Simulation summary

crystal & theory & remark & 0 K thermochemical limit for the reaction [eV] \\
\hline
gas-phase dissociative ionization e⁻ + Sn(NEtMe)3 → Sn(NEtMe)2 + NEtMe⁺ (rearranged) + 2 e⁻ & ωB97M-V//ωB97X-D3(BJ) & not checked against measurements & 5.94 \\
the gas-phase dissociative electron attachment e⁻ + TeCl4 → TeCl3 + Cl⁻ & B2GP-PLYP-D3(BJ)//ωB97X-D3(BJ) & not checked against measurements & -1.08 \\
the gas-phase dissociative electron attachment e⁻ + MoCp2Me → MoCpMe + Cp⁻ & r2SCAN-D4//ωB97X-D3(BJ) & not checked against measurements & 2.29 \\
the gas-phase dissociative ionization e⁻ + Ca(O2CH)2 → Ca(O2CH) + O2CH⁺ (rearranged) + 2 e⁻ & r2SCAN-D4//ωB97X-D3(BJ) & not checked against measurements & 13.31 \\
H⁻ formation from gaseous SiH(NH$_{2}$)$_{3}$ by electron-induced ion-pair dissociation, leaving Si(NH$_{2}$)$_{3}$⁺ & CCSD(T)//ωB97X-D3(BJ) & not checked against measurements & 8.70 \\
gas-phase ion-pair formation e⁻ + SiF(OMe) → Si(OMe)⁺ + F⁻ + e⁻ & CCSD(T)//ωB97X-D3(BJ) & not checked against measurements & 9.39 \\
reaction MnBr(CO)3(g) + e⁻ → Mn(CO)3⁻(g) + Br(g) & B2GP-PLYP-D3(BJ)//ωB97X-D3(BJ) & not checked against measurements; the double hybrid and the other functionals disagree; a ground state's spin is unsure & 3.75 \\
the gas-phase ion-pair formation e⁻ + MgCl(NEt2) → Mg(NEt2)⁺ (rearranged) + Cl⁻ + e⁻ & r2SCAN-D4//ωB97X-D3(BJ) & not checked against measurements & 7.90 \\
gas-phase dissociative electron attachment e⁻ + MoO2Cl(OEt) → MoOCl(OEt)⁻ + O & B2GP-PLYP-D3(BJ)//ωB97X-D3(BJ) & not checked against measurements & 5.17 \\
gas-phase dissociative electron attachment e⁻ + MoMeF4 → MoMeF3⁻ + F & B2GP-PLYP-D3(BJ)//ωB97X-D3(BJ) & not checked against measurements & 2.81 \\
the gas-phase dissociative electron attachment e⁻ + GaH2(NH2) → GaH2⁻ + NH2 & B2GP-PLYP-D3(BJ)//ωB97X-D3(BJ) & not checked against measurements & 2.92 \\
the gas-phase dissociative ionization e⁻ + PH2(OMe) → PH2 + OCH3⁺ (rearranged) + 2 e⁻ & r2SCAN-D4//ωB97X-D3(BJ) & not checked against measurements & 10.49 \\
the gas-phase dissociative ionization e⁻ + Co(allyl)(CO)3 → Co(allyl)(CO)2⁺ + CO + 2 e⁻ & r2SCAN-D4//ωB97X-D3(BJ) & not checked against measurements; the double hybrid and the other functionals disagree & 8.56 \\
AsBr2 + F⁺ + 2e⁻ channel in the electron ionization of gas-phase AsFBr2 & B2GP-PLYP-D3(BJ)//ωB97X-D3(BJ) & not checked against measurements & 21.74 \\
dissociative electron ionisation of isolated AlH$_{3}$(CO) (products: AlH$_{3}$, CO⁺, 2 e⁻) & ωB97M-V//ωB97X-D3(BJ) & not checked against measurements & 14.61 \\
dissociative ionization of gas-phase WO$_{2}$F$_{2}$ by electron impact to give WOF$_{2}$⁺ + O + 2e⁻ & CCSD(T)//ωB97X-D3(BJ) & not checked against measurements & 16.30 \\
the gas-phase dissociative electron attachment e⁻ + TeCl(SMe) → Te(SMe) + Cl⁻ & CCSD(T)//ωB97X-D3(BJ) & not checked against measurements & -0.95 \\
reaction SiFBrI2(g) + e⁻ → SiFI2⁻(g) + Br(g) & B2GP-PLYP-D3(BJ)//ωB97X-D3(BJ) & not checked against measurements & 0.72 \\
the gas-phase ion-pair formation e⁻ + BMe(NEt2) → BMe⁺ + NEt2⁻ + e⁻ & B2GP-PLYP-D3(BJ)//ωB97X-D3(BJ) & not checked against measurements & 12.13 \\
gas-phase dissociative electron attachment e⁻ + ZnMeBr → ZnBr + CH3⁻ & CCSD(T)//ωB97X-D3(BJ) & not checked against measurements & 3.19 \\
gas-phase ion-pair formation e⁻ + Sb(NMe2)2 → Sb(NMe2)⁺ + NMe2⁻ + e⁻ & PBE0-D3(BJ)//ωB97X-D3(BJ) & not checked against measurements & 8.44 \\
the gas-phase dissociative ionization e⁻ + CFI → CI + F⁺ + 2 e⁻ & ωB97M-V//ωB97X-D3(BJ) & - & 22.47 \\
the gas-phase dissociative electron attachment e⁻ + SiF(OMe)2 → SiF(OMe) + OCH3⁻ & ωB97M-V//ωB97X-D3(BJ) & not checked against measurements & 1.11 \\
dissociative ionization of gaseous WOCl$_{4}$(C$_{2}$H$_{4}$) into WCl$_{4}$(C$_{2}$H$_{4}$) + O⁺ + 2 e⁻ by electron impact & PBE0-D3(BJ)//ωB97X-D3(BJ) & not checked against measurements; a ground state's spin is unsure & 19.38 \\